Calculated properties

Task: estimate the DFT-r2SCAN result for AlN (wurtzite), B content 12.5% and Gd content 12.5% of cation sites (zero pressure, one Al36B6Gd6N48 SQS, single-domain state) (remark: the same calculation in r2SCAN+rVV10 missed its lab check).
Answer: d33 8.4 pm/V, d31 -3.8 pm/V, d15 -5.1 pm/V and d33,f with in-plane substrate clamping, along c 5.30 pm/V